Calculated properties

Crystal	Space group	Theory	Calculated Eg^dir [eV]
Mg3NF3	Pm-3m	HSE06	5.36